crystal  symmetry  case  theory  DOS near E_F (about ±0.4 eV) [states/eV per atom]
Al2Mo3Ti3C4  P3m1, no. 156  neutral Ti-site vacancy (site 2 of 3), 48-atom supercell  DFT (PBE)  0.407